Simulation summary

L12 Cu₃Al in #221 by AM05 (remark: doubtful: it includes the strain energy of another functional's geometry) => ΔE relative to Fm3̄m -12.01 meV per atom
tetragonal La₂Cr₄Si₃GeC₂ in #107 by rev-vdW-DF2 (remark: doubtful: it includes the strain energy of another functional's geometry) => ΔEf -0.42 eV/atom
TiZnGe in P-6m2 by MS2 => ΔEf -0.27 eV/atom
hexagonal AgZr₃ in #187 by DFT (LDA) => average DOS within approximately ±0.2 eV of the Fermi level 1.022 states/eV per atom, ⟨vF⟩ 3.368 10⁵ m/s
cubic Fe₃Al in #225, +1% (001) biaxial strain by DFT (r2SCAN) (remark: without LO-TO splitting) => highest optical phonon frequency at Γ 372 cm⁻¹
G-phase MnAl₁₂ by DFT (PBEsol) => a-axis lattice constant 7.421 angstrom, calculated density 3.078 g/cm^3, mean nearest-neighbour (NN) spacing 2.648 angstrom; vs lab value: a = 7.5 Å (1/0 cubic approximant)
trigonal Ti₅S₂Se₆Te₂ in #156, +2% (0001) biaxial strain by rVV10 => lowest optical phonon frequency at Γ (imaginary shown as negative) 15.37 cm⁻¹
rhombohedral MgCd₂Zn₂O₅ in #160 by PET-MAD-S 1.6 (machine-learned potential) => c44 21.53 GPa, Poisson's ratio (Voigt–Reuss–Hill average) 0.388, vL (polycrystal) 5.299 km s⁻¹, shear sound speed (polycrystalline) 2.263 km s⁻¹, Debye characteristic temperature from elastic data 320.2 K
monoclinic VPt₂Ni₂ in #12 by PET-OMat-S (machine-learned potential) (remark: without LO-TO splitting) => highest optical phonon frequency at Γ 227 cm⁻¹
monoclinic ZnSeF in #5 by hybrid DFT (HSE06) => calculated VBM–CBM gap 2.50 eV
CuHg2AlTe4 in I-42m by MACE-MPA-0 (machine-learned potential) => Voigt–Reuss–Hill shear modulus 15.39 GPa, Hill-averaged Young's modulus 40.90 GPa, c11 51.71 GPa, c12 32.95 GPa, c13 34.23 GPa, c33 52.97 GPa
tetragonal BaPbO₃ in #140, -1% (100) biaxial strain by DFT (r2SCAN) (remark: doubtful: the gap is so narrow that the bands may be crossed or inverted) => calculated Eg^dir 0.130 eV
tetragonal Pt₂Cu₂Al in #139, constrained to the Co₂Cu₂Al lattice by DFT (r2SCAN) (remark: doubtful: it relaxed to a cell whose proportions differ from the given one's by over 8%; without LO-TO splitting) => highest optical phonon frequency at Γ 433 cm⁻¹
hexagonal Ni₃InSn₂ in #191 by SevenNet-l3i5 (machine-learned potential) => ΔEf -0.24 eV/atom
tetragonal VPt₂Ag in #123 by hybrid DFT (HSE06) => volume 15.0 Å³/atom
tetragonal NbSiC in #129 by DFT (r2SCAN) => bulk resistivity × MFP, c direction 3.944 10⁻¹⁶ Ω m²
trigonal BaLu₂O₃ in #164 by DFT (r2SCAN) => average DOS within approximately ±0.2 eV of the Fermi level 0.302 states/eV per atom, Voigt–Reuss–Hill shear modulus 63.58 GPa, Hill-averaged Young's modulus 150.6 GPa, c11 167.1 GPa, c12 33.86 GPa, c13 41.63 GPa
cubic AgNiP in #216 by PBEsol+DMFT => highest long-lived on-site d-electron moment in the paramagnetic (PM) phase 0.121 Bohr magnetons, largest unscreened (instantaneous) d-shell local moment 1.011 Bohr magnetons, quasiparticle mass renormalization 1.422
tetragonal Pt₄Pd₆LiAu in #139 by DFT (r2SCAN) => lowest optical phonon frequency at Γ (imaginary shown as negative) 54.29 cm⁻¹
orthorhombic OsAsSb in #31 by DFT (PBEsol) => shear sound speed (polycrystalline) 3.087 km s⁻¹, Debye characteristic temperature from elastic data 381.3 K
trigonal NbTi₂C₂N in #156, constrained to the HfTi₂C₂N lattice by DFT (PBEsol) => basal-plane ρe-ph at 300 K 29.79 μΩ-cm, phonon-limited resistivity along the c axis at 300 K 38.40 μΩ-cm, electron-phonon interaction constant lambda 0.727, electronic mean free path ℓ at 300 K 3.496 nm
hexagonal LaPt₂Ag₃ in #191 by BLYP => average DOS within approximately ±0.2 eV of the Fermi level 0.293 states/eV per atom
orthorhombic AgZrZn₂ in #38 by DFT (r2SCAN) => calculated VBM–CBM gap 0.00 eV
tetragonal Mg₂La₂Pd in #139, -1.5% (001) biaxial strain by DFT (PBEsol) => lowest optical phonon frequency at Γ (imaginary shown as negative) 51.39 cm⁻¹
tetragonal LaRhAu₂ in #139 by hybrid DFT (HSE06) => volume 19.7 Å³/atom
rhombohedral TiNb₃S₈ in #160 by r2SCAN+D3(BJ) => calculated density 4.135 g/cm^3, mean nearest-neighbour (NN) spacing 2.461 angstrom, a-axis lattice constant 6.683 angstrom, c-axis length 18.16 angstrom, average of the 6 shortest interatomic distances from the Ti site 2.452 angstrom
rhombohedral Mg₃InAlS₆ in #160 by HSE06+D3(BJ) => calculated Eg^dir 1.624 eV, harmonic mean of the directional hole effective masses 0.798 m_0
tetragonal CoPtSi₄ in #123, under 3 GPa by BEEF-vdW => average DOS within approximately ±0.2 eV of the Fermi level 0.216 states/eV per atom
dehydroxylated pyrophyllite (Al₂Si₄O₁₁), +2.25% (001) biaxial strain by DD-PBE0 => calculated Eg^dir 8.522 eV
Mg6RuIn2 in P-62m by PBEsol+DMFT => highest long-lived on-site d-electron moment in the paramagnetic (PM) phase 0.203 Bohr magnetons, largest unscreened (instantaneous) d-shell local moment 1.260 Bohr magnetons, quasiparticle mass renormalization 1.113
HfPtS3Se in Cm by optB86b-vdW (remark: doubtful: the gap is so narrow that the bands may be inverted) => harmonic mean of the directional hole effective masses 0.444 m_0
cubic ZrCu₂Cd in #225, constrained to the ZrCu₂Ga lattice by DFT (r2SCAN) => mean nearest-neighbour (NN) spacing 2.676 angstrom, average of the 8 shortest interatomic distances from the Cd site 2.676 angstrom